vdW-DF-cx run on Sc4SnC2Se (space group P-6m2), neutral antisite Sn on the Se sublattice (Sn_{Se}), simulation box of 32 atoms finished: density of states within about 0.4 eV of the Fermi level = 0.309 states/eV per atom